Relaxed structures from a DFT study of these cases:
- C on O's site with added H near the interface of amorphous SiO2 on amorphous InGaZnO4
- C on O's site near the interface of amorphous SiO2 on amorphous InGaZnO4

They can include metastable forms and reference structures, such as a clean host or a free molecule. Learned potentials proposed many of the starting structures, and made any amorphous part.

A periodic cell (CGa20HIn20O149Si35Zn20, charge +2, net moment 1 μB), relaxed in r2SCAN:
246
Lattice="11 0 0 0 11 0 0 0 26.3236" pbc="T T T"
Si 9.357 10.088 0.083
O 7.663 9.951 0.236
O 4.705 10.236 0.232
O 6.738 1.859 0.425
O 9.829 0.542 0.462
Zn 8.877 2.118 0.464
Zn 0.506 5.736 0.481
O 1.589 7.43 0.527
O 4.666 3.72 0.589
O 2.125 2.493 0.707
Ga 6.294 0.122 0.769
O 2.038 10.386 0.846
In 5.436 5.756 0.937
O 9.606 5.994 0.892
O 10.095 9.035 1.108
O 6.666 7.437 1.165
In 8.719 7.571 1.731
Ga 0.933 8.731 1.845
Zn 2.997 3.853 1.944
O 9.078 3.286 1.996
In 1.836 1.018 2.186
O 1.07 4.722 2.16
O 6.04 10.788 2.548
Zn 4.515 9.421 2.55
O 4.281 5.404 2.686
Ga 10.671 3.622 2.792
O 2.677 8.462 2.823
Zn 7.805 2.518 3.129
O 10.949 7.471 3.068
O 5.944 2.79 3.179
O 0.649 10.205 3.195
O 0.398 2.026 3.337
O 3.455 10.937 3.337
O 3.08 2.529 3.433
O 8.199 8.594 3.459
O 6.991 5.537 3.748
Zn 3.608 6.989 3.729
Ga 5.485 4.448 3.796
Zn 0.815 5.897 3.808
Zn 7.49 10.332 3.828
In 5.031 1.138 4.041
O 8.493 0.99 4.091
Ga 2.208 9.838 4.147
Zn 6.755 7.412 4.213
O 5.068 8.297 4.203
O 10.294 4.565 4.425
In 10.539 0.579 4.61
In 9.947 8.208 4.719
O 2.366 6.126 4.95
Ga 2.456 2.14 5.132
In 8.352 5.01 5.307
O 1.592 0.503 5.409
O 6.343 10.893 5.376
O 4.711 4.537 5.458
O 7.185 3.304 5.613
O 8.299 7.118 5.632
O 2.503 8.992 5.712
O 9.8 9.943 5.756
O 4.13 1.732 5.863
Zn 5.105 9.229 6.004
O 0.113 7.048 6.127
In 7.857 1.412 6.206
O 10.007 1.861 6.247
Zn 10.811 3.632 6.193
O 1.797 3.507 6.271
Ga 3.105 4.928 6.292
Ga 1.884 7.462 6.509
Ga 5.635 3.599 6.802
O 5.982 7.763 7.043
O 9.432 4.777 7.175
Ga 7.751 7.973 7.205
In 1.921 10.418 7.271
O 3.022 6.35 7.448
O 4.226 10.12 7.524
Ga 4.438 0.961 7.606
O 6.067 1.852 7.575
H 6.769 10.433 7.622
O 6.587 4.955 7.74
Ga 10.294 6.404 7.671
Zn 9.581 9.825 7.729
O 3.953 3.833 7.882
O 2.672 1.184 8.21
O 1.569 8.526 8.22
C 7.548 9.91 8.186
Zn 10.317 1.575 8.258
O 9.223 7.747 8.27
O 0.108 10.817 8.291
O 8.427 2.171 8.367
Ga 2.331 2.966 8.441
Zn 5.595 6.546 8.518
Ga 7.97 4.02 8.598
O 0.498 3.063 8.808
O 0.567 5.828 8.839
Ga 6.773 1.491 9.414
In 2.338 6.898 9.445
O 7.067 9.455 9.382
O 4.351 7.659 9.575
O 5.014 0.707 9.659
In 4.682 9.638 9.678
Ga 10.799 4.434 9.836
O 6.624 3.316 9.916
Zn 4.805 4.02 9.86
O 8.988 4.907 9.883
Zn 0.909 9.577 9.961
O 3.088 3.016 10.226
O 6.368 6.28 10.462
O 3.6 5.516 10.599
O 2.803 10.129 10.709
O 7.702 0.739 10.829
O 10.383 10.425 10.818
In 3.116 1.124 11.01
In 8.463 9.702 11.031
O 1.403 7.97 11.085
Ga 7.995 5.88 11.208
O 9.812 2.612 11.391
O 0.583 4.949 11.413
Ga 4.833 6.745 11.407
Zn 2.425 4.263 11.571
O 9.007 7.361 11.646
Ga 10.615 0.976 11.839
In 7.765 2.655 11.841
O 1.296 1.683 12.006
O 4.787 8.552 12.049
O 5.722 2.509 12.325
In 0.181 6.919 12.396
O 7.633 4.66 12.548
Zn 10.587 3.872 12.715
In 2.717 8.952 12.749
O 7.598 9.504 12.874
O 3.621 1.11 13.063
O 4.61 5.754 13.109
O 9.908 0.082 13.361
O 2.224 6.882 13.4
Si 5.127 1.553 13.531
O 2.505 4.187 13.491
Zn 8.528 7.898 13.581
Ga 5.758 9.222 13.562
O 5.95 0.153 13.681
O 10.204 5.555 13.664
O 10.42 8.434 13.681
O 1.371 10.214 13.712
Zn 7.912 0.219 13.888
In 6.007 4.239 13.914
Si 3.154 5.647 13.933
In 1.939 2.063 14.037
O 8.231 2.14 14.019
Si 10.84 9.936 14.119
O 10.866 2.69 14.184
O 6.646 7.758 14.388
O 4.074 9.221 14.522
O 5.116 2.563 14.764
Si 9.465 2.589 15.013
Si 9.759 5.506 15.225
O 8.661 6.706 15.44
O 9.09 4.074 15.548
O 3.455 5.67 15.513
O 6.394 5.313 15.551
Si 7 6.762 15.641
O 10.374 10.092 15.675
O 2.124 2.06 16.005
O 0.064 5.724 16.128
Si 4.042 9.693 16.099
O 9.697 1.587 16.248
O 5.388 10.569 16.286
O 7.896 10.781 16.422
O 2.739 10.546 16.488
Si 9.503 0.034 16.657
Si 3.607 5.114 17.039
O 6.624 7.451 17.042
O 4.413 3.736 17.07
O 4.18 8.457 17.115
Si 6.515 0.176 17.25
Si 2.475 1.02 17.159
O 6.316 1.774 17.392
O 2.102 4.945 17.63
Si 0.594 5.524 17.636
Si 5.239 7.511 17.892
O 3.797 1.415 18.027
Si 4.975 2.525 17.953
O 4.466 6.107 17.992
O 1.257 0.938 18.214
O 9.915 10.764 18.18
O 0.583 7.004 18.295
O 10.585 4.553 18.454
O 6.496 10.52 18.731
Si 10.911 0.72 19.049
O 10.059 2.078 19.273
O 5.726 8.078 19.337
O 5.378 3.092 19.423
O 2.614 8.106 19.62
Si 10.34 3.591 19.731
Si 1.164 7.39 19.738
Si 5.87 9.604 19.907
O 4.345 9.979 20.327
O 3.137 4.032 20.41
O 0.272 0.051 20.463
O 0.173 8.414 20.5
O 0.665 3.524 20.643
O 1.343 6.042 20.603
Si 4.715 3.864 20.662
O 9.111 4.142 20.663
O 5.283 5.374 20.869
Si 3.34 8.841 20.876
Si 1.784 4.573 21.078
Si 0.617 9.743 21.328
O 6.711 9.739 21.275
O 2.186 9.601 21.717
O 4.063 7.679 21.771
O 4.954 3.03 22.03
Si 5.02 6.412 22.078
Si 8.829 3.958 22.241
O 7.54 3.035 22.515
O 6.481 6.964 22.462
O 1.939 4.663 22.684
O 10.829 9.835 22.717
O 6.061 0.831 22.838
O 8.907 8.034 22.839
Si 6.738 10.364 22.785
O 10.183 3.396 22.926
Si 6.108 2.427 22.974
O 8.558 5.39 23.039
O 8.32 10.606 23.093
Si 7.873 6.872 23.224
O 4.383 5.553 23.333
Si 9.431 9.481 23.384
Si 2.943 5.012 23.882
O 6.071 9.416 23.903
O 5.792 2.847 24.52
Si 10.603 3.378 24.489
O 2.378 6.283 24.744
O 0.763 2.282 24.758
O 2.997 3.646 24.783
O 7.615 6.91 24.843
O 9.683 9.431 24.974
O 10.94 4.85 25.12
O 2.853 9.044 25.115
O 3.012 0.868 25.184
O 9.143 3.11 25.207
Si 2.253 2.327 25.41
In 8.728 5.194 25.558
In 6.214 8.401 25.633
Si 2.784 7.517 25.712
Si 3.132 10.424 25.95
Si 5.96 3.178 26.085
O 4.341 7.235 26.193
O 6.907 4.506 26.313

A periodic cell (CGa20HIn20O149Si35Zn20, charge +2, net moment 1 μB), relaxed in r2SCAN:
246
Lattice="11 0 0 0 11 0 0 0 26.3236" pbc="T T T"
Si 9.32 10.079 0.158
O 7.622 9.935 0.275
O 4.668 10.218 0.3
O 6.696 1.834 0.414
Zn 0.471 5.726 0.517
O 1.573 7.408 0.515
O 9.761 0.524 0.624
Zn 8.821 2.133 0.622
O 4.638 3.695 0.571
O 2.126 2.464 0.711
Ga 6.268 0.11 0.778
O 1.947 10.335 0.774
In 5.421 5.739 0.887
O 9.568 5.953 0.946
O 10.025 8.976 1.149
O 6.643 7.422 1.157
In 8.654 7.497 1.841
Zn 2.969 3.859 1.929
Ga 0.905 8.686 1.851
In 1.696 0.947 2.096
O 9.035 3.253 2.179
O 1.069 4.709 2.175
O 4.297 5.393 2.645
Zn 4.574 9.372 2.597
O 6.068 10.866 2.613
Ga 10.682 3.615 2.846
O 2.675 8.456 2.805
O 6.054 2.929 3.12
O 10.955 7.448 3.071
O 0.67 10.198 3.181
O 3.439 10.946 3.16
O 0.409 2.001 3.33
O 3.091 2.58 3.448
Zn 7.885 2.537 3.509
Zn 3.625 6.969 3.644
O 8.18 8.545 3.579
In 4.872 1.366 3.678
Ga 5.568 4.573 3.764
Zn 7.561 10.331 3.762
O 7.044 5.658 3.877
Zn 0.822 5.893 3.852
Ga 2.257 9.855 4.109
O 5.091 8.196 4.181
O 8.559 0.88 4.27
O 10.377 4.535 4.493
In 10.657 0.577 4.675
Zn 6.826 7.458 4.732
In 9.95 8.2 4.74
O 2.435 6.122 4.925
Ga 2.595 2.145 5.193
O 1.758 0.489 5.37
O 4.8 4.506 5.436
In 8.431 5.019 5.357
O 6.489 10.198 5.524
O 7.383 3.198 5.583
O 4.346 1.621 5.729
O 2.693 8.976 5.659
O 8.537 7.045 5.846
O 10.346 9.864 5.842
O 0.166 6.995 6.048
Zn 4.783 8.943 6.049
O 1.939 3.539 6.259
Zn 10.947 3.701 6.296
Ga 3.214 4.975 6.288
O 10.285 1.875 6.357
Ga 1.896 7.467 6.417
In 8.204 1.426 6.463
C 7.135 10.498 6.656
Ga 5.754 3.586 6.757
O 6.12 7.764 6.985
O 9.486 4.768 7.251
In 2.084 10.492 7.261
O 3.041 6.418 7.422
Ga 10.048 6.569 7.489
H 6.415 10.544 7.487
Ga 4.546 0.967 7.585
O 6.123 1.925 7.628
O 4.24 10.124 7.571
O 6.679 4.941 7.679
Zn 10.51 9.445 7.734
Ga 7.546 8.643 7.757
O 4.053 3.94 7.876
O 2.79 1.335 8.037
O 1.445 8.596 8.017
O 9.243 8.099 8.254
Zn 10.486 1.657 8.429
Ga 2.446 3.069 8.446
O 8.564 2.219 8.482
Zn 5.636 6.557 8.455
O 0.397 10.97 8.508
Ga 8.014 4.041 8.636
O 0.61 3.274 8.772
O 0.394 6.148 8.755
In 2.275 7.023 9.378
O 6.957 9.232 9.436
Ga 6.739 1.54 9.468
O 4.324 7.685 9.508
O 5.01 0.729 9.658
Ga 10.813 4.688 9.694
In 4.822 9.632 9.782
O 6.654 3.359 9.94
Zn 4.853 4.136 9.864
O 8.978 4.97 9.911
O 3.165 3.049 10.233
Zn 0.971 9.812 10.178
O 6.279 6.169 10.428
O 3.489 5.585 10.551
O 7.649 0.737 10.833
O 2.874 10.177 10.761
In 8.363 9.684 10.926
O 10.292 10.455 10.865
In 3.192 1.176 11.055
O 1.385 8.062 11.055
Ga 7.934 5.884 11.22
O 0.559 5.024 11.34
Ga 4.761 6.76 11.347
O 9.773 2.592 11.421
Zn 2.381 4.295 11.524
O 8.96 7.355 11.638
Ga 10.58 0.989 11.895
In 7.745 2.661 11.873
O 1.296 1.664 11.979
O 4.798 8.559 12.021
O 5.69 2.497 12.314
In 0.155 6.961 12.353
Zn 10.568 3.909 12.64
O 7.599 4.674 12.568
In 2.733 8.971 12.776
O 7.594 9.526 12.842
O 3.61 1.125 13.117
O 4.573 5.762 13.066
O 9.922 0.106 13.435
O 2.463 4.207 13.45
O 2.204 6.907 13.369
Ga 5.777 9.234 13.547
Si 5.126 1.566 13.554
O 10.225 5.566 13.645
Zn 8.52 7.923 13.553
O 5.947 0.165 13.691
O 10.41 8.441 13.673
O 1.367 10.207 13.727
Zn 7.919 0.215 13.862
In 5.974 4.277 13.914
Si 3.122 5.659 13.899
In 1.908 2.092 14.026
O 8.216 2.138 14.021
O 10.851 2.719 14.134
Si 10.84 9.929 14.148
O 6.651 7.77 14.372
O 4.092 9.227 14.514
O 5.138 2.59 14.774
Si 9.467 2.591 14.99
Si 9.763 5.508 15.202
O 8.659 6.705 15.419
O 9.091 4.076 15.527
O 3.436 5.665 15.479
O 6.371 5.342 15.553
Si 7.005 6.78 15.631
O 10.38 10.057 15.709
O 2.103 2.076 15.997
O 0.05 5.727 16.131
Si 4.048 9.71 16.092
O 9.724 1.578 16.215
O 5.394 10.579 16.288
O 7.901 10.793 16.442
O 2.743 10.566 16.465
Si 9.51 0.034 16.661
Si 3.599 5.127 17.014
O 6.627 7.482 17.027
Si 2.468 1.034 17.147
O 4.402 3.748 17.054
O 4.173 8.473 17.108
Si 6.517 0.187 17.259
O 6.314 1.785 17.393
O 2.098 4.967 17.618
Si 0.584 5.532 17.637
Si 4.97 2.54 17.94
Si 5.239 7.526 17.875
O 3.791 1.431 18.012
O 4.468 6.119 17.959
O 1.261 0.936 18.214
O 9.916 10.774 18.188
O 0.566 7.009 18.304
O 10.592 4.553 18.471
O 6.48 10.533 18.743
Si 10.918 0.721 19.057
O 10.064 2.078 19.28
O 5.719 8.082 19.326
O 5.371 3.113 19.409
O 2.602 8.089 19.64
Si 10.346 3.587 19.746
Si 1.143 7.388 19.751
Si 5.858 9.602 19.91
O 4.332 9.969 20.336
O 3.136 4.068 20.392
O 0.281 0.051 20.471
O 0.158 8.418 20.516
O 1.305 6.037 20.615
O 0.67 3.509 20.66
Si 4.711 3.878 20.651
O 9.125 4.132 20.693
O 5.298 5.378 20.879
Si 3.332 8.829 20.89
Si 1.779 4.575 21.078
Si 0.61 9.743 21.345
O 6.697 9.72 21.283
O 2.179 9.587 21.735
O 4.068 7.672 21.784
O 4.934 3.025 22.012
Si 5.028 6.408 22.094
Si 8.824 3.947 22.267
O 7.516 3.047 22.524
O 6.488 6.963 22.489
O 1.944 4.65 22.681
O 10.823 9.845 22.736
O 6.046 0.827 22.811
Si 6.728 10.362 22.786
O 8.914 8.044 22.902
Si 6.085 2.421 22.961
O 10.144 3.354 22.989
O 8.57 5.387 23.057
O 8.308 10.612 23.091
Si 7.883 6.866 23.25
O 4.387 5.539 23.342
Si 9.428 9.507 23.421
Si 2.942 4.994 23.881
O 6.063 9.435 23.926
O 5.758 2.826 24.507
Si 10.578 3.336 24.55
O 2.365 6.261 24.736
O 0.754 2.248 24.785
O 2.985 3.623 24.777
O 7.613 6.89 24.866
O 9.676 9.517 25.014
O 2.868 9.019 25.097
O 3.02 0.846 25.192
O 10.92 4.823 25.154
O 9.148 3.063 25.318
Si 2.255 2.303 25.41
In 8.721 5.173 25.585
In 6.218 8.385 25.634
Si 2.771 7.495 25.701
Si 3.112 10.392 25.95
Si 5.933 3.151 26.072
O 4.33 7.216 26.172
O 6.884 4.478 26.293

A periodic cell (CGa20HIn20O149Si35Zn20, charge +3), relaxed in r2SCAN:
246
Lattice="11 0 0 0 11 0 0 0 26.3236" pbc="T T T"
O 6.896 4.451 0.034
Si 9.282 10.025 0.131
O 7.58 9.902 0.252
O 6.647 1.813 0.381
Zn 0.461 5.647 0.404
O 4.526 10.206 0.383
O 9.725 0.487 0.508
Zn 8.797 2.079 0.48
O 4.615 3.722 0.537
O 2.125 2.502 0.633
O 1.57 7.315 0.552
Ga 6.188 0.081 0.692
In 5.428 5.726 0.915
O 9.579 5.965 0.871
O 1.841 10.32 0.885
O 6.677 7.374 1.146
O 9.995 8.988 1.203
Ga 0.812 8.553 1.821
Zn 3.021 3.861 1.873
In 8.655 7.433 1.896
O 9.02 3.275 2.002
In 1.876 1.065 2.083
O 1.08 4.651 2.079
O 5.98 10.892 2.51
Zn 4.498 9.432 2.574
Ga 10.651 3.588 2.723
O 4.277 5.394 2.665
O 2.424 8.463 2.906
O 10.797 7.322 2.995
O 0.341 1.926 3.135
Zn 7.794 2.55 3.226
O 5.945 2.925 3.183
O 3.329 10.904 3.258
O 3.07 2.518 3.388
Zn 3.578 6.992 3.576
O 8.117 8.597 3.603
Zn 0.818 5.841 3.663
Zn 7.469 10.39 3.664
Ga 5.554 4.597 3.824
O 0.257 9.904 3.78
In 4.894 1.26 3.85
O 7.013 5.733 3.878
O 8.452 0.989 4.133
O 4.997 8.229 4.118
Ga 2.084 9.874 4.199
O 10.351 4.576 4.35
In 10.548 0.73 4.639
In 9.981 8.314 4.655
Zn 6.782 7.52 4.769
O 2.332 6.135 4.866
O 5.949 10.667 5.131
Ga 2.522 2.197 5.163
In 8.454 5.083 5.304
O 1.652 0.562 5.365
O 4.769 4.654 5.489
O 7.269 3.372 5.591
O 4.232 1.819 5.823
O 8.672 7.091 5.84
O 2.649 9.067 5.77
O 9.312 10.09 5.843
H 6.189 0.14 5.937
Zn 4.781 9.111 5.972
O 10.179 2.133 6.14
O 1.872 3.63 6.131
Zn 10.959 3.885 6.21
Ga 1.958 7.425 6.199
O 0.181 7.628 6.256
In 8.124 1.634 6.375
Ga 3.169 4.96 6.356
C 8.365 10.399 6.606
Ga 5.703 3.638 6.772
O 6.186 7.915 6.844
O 9.553 4.908 7.196
In 1.962 10.54 7.319
O 2.963 6.488 7.388
O 6.143 1.874 7.531
Ga 10.017 6.742 7.458
O 4.241 10.203 7.549
Ga 4.464 1.045 7.643
Ga 7.589 8.846 7.678
O 10.998 0.065 7.818
O 6.614 4.992 7.75
O 3.979 3.95 7.907
O 2.693 1.341 8.137
Zn 10.473 1.818 8.22
O 8.565 2.343 8.398
Zn 5.724 6.696 8.406
O 9.186 8.124 8.41
Ga 2.456 3.058 8.652
Ga 7.98 4.103 8.666
O 0.405 6.282 8.741
O 1.52 8.974 8.673
Zn 10.54 9.451 8.66
O 0.629 3.348 8.791
Ga 6.804 1.51 9.374
In 2.316 7.086 9.399
O 6.907 9.288 9.362
O 4.398 7.696 9.484
O 5.041 0.794 9.588
Ga 10.834 4.808 9.658
In 4.813 9.68 9.674
O 6.671 3.308 9.936
Zn 4.925 4.235 9.896
O 8.995 4.995 9.908
O 3.28 3.071 10.345
O 6.252 6.065 10.435
O 3.466 5.637 10.585
Zn 1.322 9.763 10.556
O 10.446 10.365 10.613
O 7.773 0.664 10.682
In 8.367 9.576 10.879
O 3.155 10.222 10.994
Ga 7.928 5.857 11.224
In 3.529 1.239 11.264
O 0.569 5.005 11.346
O 1.61 7.977 11.293
O 9.777 2.523 11.388
Ga 4.786 6.738 11.385
Zn 2.405 4.309 11.577
O 8.883 7.371 11.602
Ga 10.676 0.95 11.745
In 7.717 2.535 11.84
O 1.409 1.563 11.955
O 5.639 2.091 12.177
O 4.884 8.432 12.168
O 7.606 4.565 12.524
In 0.354 6.855 12.517
Zn 10.516 3.861 12.595
O 7.63 9.514 12.805
In 2.885 8.878 12.97
O 4.637 5.655 13.096
O 10.008 0.007 13.237
O 3.656 1.056 13.379
O 2.506 4.13 13.496
Zn 8.581 7.9 13.517
Si 5.22 1.467 13.645
O 10.179 5.527 13.639
O 2.284 6.814 13.559
O 10.458 8.378 13.64
Ga 5.866 9.171 13.647
Zn 8.013 0.15 13.821
O 1.431 10.13 13.755
O 6.028 0.072 13.89
O 8.276 2.058 13.965
In 6.139 4.365 14.028
Si 3.215 5.543 13.98
In 1.893 2.019 14.064
O 10.874 2.694 14.107
Si 10.883 9.883 14.081
O 6.845 7.787 14.483
O 5.417 2.619 14.723
O 4.194 9.127 14.651
Si 9.493 2.542 14.963
Si 9.821 5.443 15.234
O 9.088 4.023 15.494
O 3.589 5.558 15.535
O 8.804 6.671 15.588
O 10.327 10.042 15.6
O 6.48 5.396 15.678
Si 7.164 6.813 15.773
O 2.139 1.998 16.037
O 0.183 5.567 16.072
O 9.742 1.53 16.185
Si 4.097 9.636 16.221
O 5.417 10.527 16.428
O 2.773 10.484 16.544
O 7.93 10.729 16.52
Si 9.533 10.989 16.646
O 4.487 3.661 17.08
Si 3.712 5.056 17.08
O 6.723 7.521 17.143
Si 2.515 0.972 17.198
O 4.219 8.392 17.226
Si 6.571 0.123 17.36
O 6.382 1.724 17.477
Si 0.668 5.463 17.613
O 2.197 4.942 17.659
O 3.848 1.365 18.05
Si 5.028 2.468 18.002
O 4.604 6.031 18.02
Si 5.32 7.47 17.975
O 10.024 10.704 18.139
O 0.581 6.957 18.242
O 1.333 0.907 18.291
O 10.654 4.484 18.417
O 6.537 10.476 18.846
Si 10.951 0.675 19.058
O 10.076 2.024 19.231
O 5.76 8.02 19.439
O 5.392 3.063 19.466
O 2.579 8.062 19.619
Si 10.362 3.534 19.694
Si 1.12 7.357 19.705
Si 5.869 9.555 19.994
O 3.131 4.055 20.385
O 4.326 9.918 20.358
O 0.235 0.016 20.494
O 0.129 8.382 20.473
O 0.667 3.466 20.638
O 9.114 4.089 20.597
O 1.267 6.001 20.564
Si 4.696 3.845 20.675
O 5.301 5.336 20.903
Si 3.297 8.789 20.882
Si 1.759 4.554 21.051
Si 0.57 9.692 21.338
O 6.674 9.695 21.383
O 2.139 9.542 21.726
O 4.002 7.618 21.782
O 4.877 2.99 22.04
Si 4.995 6.384 22.09
Si 8.791 3.913 22.167
O 7.484 3.013 22.429
O 6.435 6.985 22.487
O 1.916 4.668 22.656
O 10.784 9.784 22.735
O 6.032 0.82 22.883
O 10.113 3.322 22.893
O 8.526 5.352 22.943
O 8.877 8.002 22.861
Si 6.695 10.35 22.872
Si 6.071 2.418 22.953
Si 7.853 6.816 23.186
O 8.275 10.561 23.209
O 4.371 5.518 23.35
Si 9.402 9.435 23.437
Si 2.931 4.945 23.857
O 5.974 9.459 24.014
O 5.787 2.89 24.488
Si 10.53 3.307 24.452
O 0.699 2.222 24.73
O 2.98 3.533 24.685
O 2.365 6.17 24.793
O 7.593 6.812 24.809
O 9.659 9.354 25.035
O 10.876 4.79 25.063
O 2.899 0.762 25.201
O 9.088 3.047 25.204
O 2.75 8.967 25.165
Si 2.202 2.261 25.342
In 8.696 5.14 25.559
In 6.261 8.301 25.619
Si 2.76 7.43 25.729
Si 2.99 10.341 26.007
Si 5.921 3.16 26.06
O 4.322 7.206 26.205

A periodic cell (CGa20HIn20O149Si35Zn20, charge +3), relaxed in r2SCAN:
246
Lattice="11 0 0 0 11 0 0 0 26.3236" pbc="T T T"
Si 9.337 10.097 0.144
O 7.666 10.032 0.297
O 6.652 1.848 0.389
Zn 0.485 5.714 0.441
O 4.573 10.243 0.425
Zn 8.696 2.141 0.591
O 4.545 3.668 0.615
O 1.604 7.377 0.573
O 9.851 0.56 0.671
O 1.896 2.399 0.703
Ga 6.213 0.121 0.757
O 1.812 10.281 0.777
In 5.397 5.75 0.929
O 9.594 5.955 0.944
O 6.687 7.428 1.148
O 10.062 9.005 1.111
In 0.788 0.856 1.663
In 8.703 7.51 1.841
Zn 2.833 3.728 1.922
Ga 0.917 8.672 1.879
O 9.019 3.293 2.091
O 1.044 4.757 2.149
O 6.095 0.018 2.603
Zn 4.503 9.549 2.595
O 4.304 5.545 2.672
Ga 10.625 3.722 2.83
O 2.582 8.591 2.861
O 6.033 3.111 3.057
O 10.868 7.505 3.095
O 3.471 0.06 3.229
O 0.532 10.272 3.238
O 0.316 2.069 3.263
Zn 7.846 2.762 3.475
O 8.212 8.756 3.46
In 4.803 1.565 3.563
O 3.149 2.91 3.631
Zn 3.555 7.087 3.594
Zn 7.67 10.562 3.599
Ga 5.564 4.728 3.783
O 7.097 5.797 3.772
Zn 0.819 5.963 3.791
O 5.039 8.344 4.134
Ga 2.213 10.09 4.125
O 8.525 1.104 4.346
Zn 6.789 7.635 4.422
O 10.319 4.682 4.452
In 10.684 0.712 4.757
In 9.91 8.355 4.754
O 2.375 6.252 4.919
Ga 2.643 2.229 5.27
O 1.75 0.594 5.426
In 8.408 5.314 5.415
O 7.356 3.505 5.46
O 4.859 4.762 5.479
O 6.78 10.36 5.614
O 4.457 1.808 5.68
O 2.582 9.091 5.677
O 8.293 7.364 5.788
O 10.023 10.044 5.893
Zn 4.682 8.822 6.018
O 0.066 7.129 6.108
Zn 0.012 3.931 6.232
Ga 3.22 5.117 6.249
O 10.343 2.11 6.308
O 1.98 3.675 6.315
In 8.257 1.886 6.366
Ga 1.832 7.566 6.417
C 7.523 10.119 6.561
Ga 5.746 3.721 6.759
O 5.912 7.688 7.04
H 8.076 10.989 7.072
O 9.545 4.939 7.226
Ga 4.681 1.045 7.439
O 2.967 6.504 7.423
O 4.375 10.205 7.357
In 2.173 10.539 7.436
O 6.325 1.956 7.455
Ga 7.567 8.378 7.524
O 6.771 5.008 7.697
Ga 10.236 6.621 7.71
O 2.911 1.465 7.847
Zn 10.459 9.523 7.76
O 4.158 4.036 7.908
O 1.386 8.622 8.082
Zn 10.567 1.76 8.349
O 9.27 8.078 8.293
O 0.369 0.065 8.403
O 8.659 2.331 8.437
Ga 2.533 3.142 8.425
Zn 5.635 6.531 8.556
Ga 8.045 4.111 8.689
O 0.698 3.307 8.799
O 0.489 6.137 8.95
O 6.988 9.154 9.252
O 5.144 0.762 9.439
Ga 6.857 1.536 9.385
In 2.344 7.067 9.444
In 4.912 9.645 9.425
O 4.362 7.693 9.599
Ga 10.875 4.614 9.806
O 6.713 3.339 9.912
Zn 4.911 4.109 9.931
O 2.872 10.304 9.947
O 9.045 4.973 9.959
O 3.228 3.003 10.223
Zn 1.02 9.726 10.182
O 6.283 6.133 10.517
O 3.517 5.563 10.575
O 7.786 0.689 10.709
In 8.348 9.568 10.782
O 10.305 10.31 10.763
In 3.224 1.067 10.918
O 1.532 8.085 11.231
Ga 7.951 5.83 11.286
O 9.845 2.549 11.402
O 0.635 4.944 11.426
Ga 4.748 6.746 11.425
Zn 2.474 4.228 11.553
O 9.006 7.286 11.649
Ga 10.571 0.872 11.765
O 1.326 1.428 11.9
In 7.805 2.591 11.855
O 5.766 2.27 12.198
O 4.648 8.47 12.204
In 0.166 6.88 12.361
O 7.584 4.579 12.58
Zn 10.672 3.806 12.713
O 7.543 9.441 12.699
O 3.669 0.93 12.973
O 4.546 5.639 13.103
In 2.705 8.716 13.144
O 9.941 0.003 13.337
Si 5.159 1.435 13.467
O 2.481 4.019 13.467
O 2.137 6.702 13.501
Zn 8.54 7.927 13.533
O 10.214 5.482 13.641
Ga 5.758 9.159 13.605
Zn 7.94 0.121 13.7
O 10.447 8.371 13.68
O 5.97 0.05 13.786
O 1.387 10.166 13.838
In 1.921 1.804 13.955
O 8.247 2.028 13.976
In 5.998 4.206 13.953
Si 3.111 5.464 13.961
O 10.893 2.562 14.146
Si 10.825 9.874 14.151
O 6.747 7.784 14.441
O 5.112 2.506 14.652
O 4.112 9.113 14.699
Si 9.484 2.48 14.973
Si 9.78 5.415 15.208
O 9.102 3.973 15.483
O 3.455 5.537 15.526
O 8.705 6.62 15.472
O 6.383 5.322 15.551
Si 7.06 6.737 15.68
O 10.288 9.992 15.678
O 2.256 1.915 15.899
O 0.089 5.593 16.119
O 9.687 1.493 16.222
Si 4.057 9.622 16.268
O 5.364 10.543 16.416
O 2.717 10.43 16.631
O 7.877 10.7 16.574
Si 9.476 10.958 16.694
O 4.429 3.647 17.058
Si 3.626 5.028 17.066
O 6.665 7.401 17.09
Si 2.487 0.969 17.16
O 4.211 8.388 17.273
Si 6.512 0.12 17.375
O 6.319 1.722 17.504
Si 0.597 5.439 17.642
O 2.121 4.893 17.668
Si 4.96 2.472 18.008
O 4.522 6.003 18.01
Si 5.296 7.413 17.971
O 1.219 1.043 18.15
O 3.776 1.371 18.074
O 9.977 10.701 18.192
O 0.542 6.923 18.294
O 10.595 4.464 18.465
O 6.465 10.46 18.855
Si 10.934 0.707 19.038
O 10.019 2.014 19.311
O 5.776 7.968 19.425
O 5.305 3.097 19.467
O 2.556 7.961 19.681
Si 10.319 3.526 19.753
Si 1.062 7.333 19.755
Si 5.832 9.504 19.989
O 4.285 9.846 20.346
O 0.39 0.046 20.427
O 3.095 4.182 20.429
O 0.097 8.424 20.46
O 0.64 3.458 20.682
Si 4.652 3.883 20.696
O 9.074 4.088 20.66
O 1.126 6.01 20.679
Si 3.279 8.723 20.918
O 5.34 5.334 20.972
Si 1.699 4.574 21.114
Si 0.591 9.722 21.306
O 6.615 9.655 21.393
O 4.013 7.591 21.84
O 2.131 9.485 21.763
O 4.804 2.998 22.047
Si 8.742 3.943 22.229
Si 5.003 6.362 22.17
O 7.404 3.094 22.522
O 6.42 6.981 22.629
O 1.872 4.633 22.721
O 10.759 9.887 22.666
O 5.982 0.839 22.83
Si 6.668 10.381 22.848
O 8.868 8.082 22.924
Si 5.99 2.433 22.973
O 10.048 3.317 22.958
O 8.549 5.402 22.991
O 8.251 10.648 23.12
Si 7.881 6.863 23.261
O 4.339 5.484 23.402
Si 9.392 9.555 23.395
Si 2.88 4.965 23.915
O 6.017 9.527 24.061
O 5.658 2.833 24.522
Si 10.502 3.298 24.504
O 0.666 2.189 24.733
O 2.89 3.597 24.823
O 2.322 6.237 24.787
O 7.679 6.873 24.893
O 9.706 9.629 24.986
O 10.857 4.772 25.132
O 2.853 9.008 25.147
O 2.938 0.822 25.238
O 9.076 3.025 25.291
Si 2.148 2.272 25.409
In 8.684 5.135 25.634
In 6.245 8.325 25.632
Si 2.775 7.477 25.728
Si 3.041 10.383 26.011
Si 5.834 3.161 26.082
O 4.346 7.203 26.155
O 6.801 4.481 26.295
